Compound; Symmetry; Theory; Result
Hf2RuIn; P4/mmm; r²SCAN; resistivity times mean free path along worst axis 15.8 ×10⁻¹⁶ Ω m²
Na2Li3IrO6; C2/m; r²SCAN; "resistivity times mean free path along worst axis 86.6 ×10⁻¹⁶ Ω m²; spin polarisation of current 100 %"
Y3CoAl3Si2; No. 189; r²SCAN; resistivity times mean free path along worst axis 37.3 ×10⁻¹⁶ Ω m²
Y5RhSe4; No. 139; r²SCAN; resistivity times mean free path along worst axis 75.2 ×10⁻¹⁶ Ω m²
BaPt3Ge2; No. 12; r²SCAN; resistivity times mean free path along worst axis 40.8 ×10⁻¹⁶ Ω m²
ScHfZr; No. 107; r²SCAN; resistivity times mean free path along worst axis 12.5 ×10⁻¹⁶ Ω m²
SrMg11Pt; No. 12; r²SCAN; resistivity times mean free path along worst axis 16.6 ×10⁻¹⁶ Ω m²
Ni2AuGa2; No. 127; r²SCAN; resistivity times mean free path along worst axis 17.1 ×10⁻¹⁶ Ω m²
Sc6PtSb2; P-62m; r²SCAN; "resistivity times mean free path along worst axis 52.5 ×10⁻¹⁶ Ω m²; spin polarisation of current 55 %"
BaAg2Ga; No. 194; r²SCAN; resistivity times mean free path along worst axis 66.7 ×10⁻¹⁶ Ω m²
HfTaAl6; No. 123; r²SCAN; resistivity times mean free path along worst axis 37.2 ×10⁻¹⁶ Ω m²
La3Cu2Al4; C2/m; r²SCAN; resistivity times mean free path along worst axis 28.1 ×10⁻¹⁶ Ω m²
Li2Mg8Ni; No. 12; r²SCAN; resistivity times mean free path along worst axis 14.9 ×10⁻¹⁶ Ω m²
Sc4Ni2CuGa; R-3m; r²SCAN; resistivity times mean free path along worst axis 13.2 ×10⁻¹⁶ Ω m²
BaPt4Ga2; No. 136; r²SCAN; resistivity times mean free path along worst axis 25.7 ×10⁻¹⁶ Ω m²
CaRh3GaSi; No. 187; r²SCAN; resistivity times mean free path along worst axis 33.5 ×10⁻¹⁶ Ω m²